## (001) ZrGeO4 surface (I41/a, no. 88), 10.5 Å thick film
DFT-PBEsol results
ionisation energy: 7.5 eV

## Mo2SeS3, freestanding sheet
rSCAN results
remark: doubtful
ionisation energy: 5.8 eV

## NbBiC2 (R3m, no. 160), freestanding sheet, number of layers: 1
DFT-PBE results
remark: doubtful
ionisation energy: 5.8 eV

## Si3N4, slab cut parallel to the (0001) plane, thickness ≈ 7 Å, P substituted for the outermost N
HSE06@PBE results
ionisation energy: 6.7 eV

## Al5N3As2 (I-4m2), (100) surface, 7.1 Å film
r2SCAN+rVV10 results
ionisation energy: 3.9 eV

## (100) Si5C surface (Imm2, no. 44), 3.5 Å thick film
DFT-PBE results
ionisation energy: 5.2 eV

## (110) LiH surface (Fm-3m, no. 225), 14.2 Å thick film
DFT (LDA) results
ionisation energy: 4.5 eV

## In2GaAlP4 (Cm), (010) surface, 10.0 Å film
DFT-HSE06 results
ionisation energy: 5.8 eV